Calculated properties

Calculations on the CH3C(CH2)N adsorbate on Mo(111) with rev-vdW-DF2 yield a shortest adsorbate-to-substrate C–Mo bond distance of 2.22 Å, a shortest adsorbate-to-substrate H–Mo bond distance of 2.01 Å, a shortest adsorbate-to-substrate N–Mo bond distance of 2.12 Å, a maximum C–H bond distance in the adsorbate of 1.17 Å, a longest carbon-carbon bond length in the adsorbate of 1.51 Å and a length of the C–N bond in the adsorbed state of 1.40 Å.
Calculations on an O atom (bonded to 2 Ga and 1 Zn; 3.29 Å from the defect) at interstitial H (charge -1; as H on metal; nearest metals Zn at 1.7 Å, Zn at 2.0 Å, Zn at 2.2 Å, Zn at 3.0 Å and Ga at 3.2 Å) in Ga-Zn-O in the amorphous phase (Ga:Zn at. ratio 1:5) with r²SCAN (remark: such values missed their lab check; a learned potential made the glass; usually not the lowest form at this charge) yield a C_Q(¹⁷O) of 5.14 MHz and an electric-field-gradient (EFG) asymmetry η of 0.63.
Calculations on orthorhombic yttrium monosilicide [Cmcm, no. 63] (0.2 at% Si above stoichiometry) with r2SCAN + transition-state theory with r2SCAN vibrations (remark: this method missed its lab check on diffusion in compounds; a lower path may exist) yield an Arrhenius activation energy of the c-axis mass-transport diffusion coefficient of Y (not the tracer coefficient) at 300 °C of 2.02 eV, a lg D of Y parallel to c at 100 °C, mass-transport diffusivity rather than tracer diffusivity, D in cm² s⁻¹ of -32.6, a lg D of Y parallel to c at 300 °C, mass-transport diffusivity rather than tracer diffusivity, D in cm² s⁻¹ of -23.1, a lg D of Y parallel to c at 400 °C, mass-transport diffusivity rather than tracer diffusivity, D in cm² s⁻¹ of -20.5, a frequency factor D_0 for net transport of yttrium along c, as distinct from tracer diffusion of 4e-06 cm²/s and a ΔV* for Y diffusion ∥ c (net transport, not tracer) of 1.14 atomic volumes.
With r2SCAN ΔSCF on r2SCAN+rVV10 geometries, we obtain for a surface Co atom (bonded to 9 Co, and to C and S of the adsorbate; 0.3 Å above the adsorbate-free surface's top heavy atom) beside reacted thiophene (rearranged) on adsorbate-free Co(0001) (adsorbed at an areal density of 1.19/nm²) (remark: its lab check passed, but had no case like this; other products may be lower; about the mean of a spin-split line) a ΔE_B(Co 2p3/2) relative to the substrate line of -0.04 eV, a Co 2p3/2 initial-state shift vs. the substrate line of -0.22 eV and a final-state component of the Co 2p3/2 CLS (referenced to the substrate line) of 0.18 eV.
Calculations on rhombohedral LN [R3c, no. 161] (LiNbO3-type structure, in hydrostatic tension) with r²SCAN (remark: past the first instability in r2SCAN) yield a length of the most stretched Li–O bond at 4.5% mean linear strain of 2.370 Å, a length of the most stretched Li–O bond at 5% mean linear strain of 2.431 Å, a length of the most stretched Li–O bond at 5.5% mean linear strain of 2.489 Å, a length of the most stretched Li–O bond at 6% mean linear strain of 2.552 Å, a length of the most stretched Li–O bond at 7% mean linear strain of 2.692 Å and a length of the most stretched Li–O bond at 8% mean linear strain of 2.852 Å.
Calculations on BCl3 on hydroxylated wurtzite-phase ZnO(0001) carrying 5.6 μ-OH groups per nm² (coverage 0.92 per nm², reacted: split into BCl (on O) and 2 × Cl (on Zn), 2 B-Cl bonds opened) with rev-vdW-DF2//r2SCAN+rVV10 (remark: not checked against measurements; the slab has an unscreened polarization field; other products may be lower) yield a ΔE_ads, reactive, from the gas phase (exothermic < 0) of -4.80 eV.
With r2SCAN+rVV10, we obtain for the band of the N-C stretch of CH3 bonded to N (the 3rd highest in wavenumber of 3 such; 2 modes per cell) at the reacting site after the step N-H* + Hf(NEtMe)4 → N-Hf(NEtMe)3* + HNEtMe on AlN(10-10), with one NH2 on each top Al and one H on each top N (0.9 nm² cell) (remark: noisy force constants; the product may have lower forms) an ω_harm (lowest mode of the band) of 986 cm-1 and a highest harmonic frequency in the band of 1002 cm-1.
Calculations on an O atom (bonded to 1 In and 3 Ga at 1.85 to 2.58 Å) in In-Ga-O in the amorphous phase (In:Ga at. ratio 1:1) (quenched sample no. 2, free of defects) with LAK on r2SCAN geometries (remark: such values missed their lab check; a learned potential made the glass) yield a C_Q(¹⁷O) of -4.08 MHz.